[PBEsol] Sc4ZrCu (P4/mmm): K_0 = 69 GPa
[PET-MAD-S 1.6 (machine-learned potential)] Au2ZnSnS3Te (Cm): K_0 = 45 GPa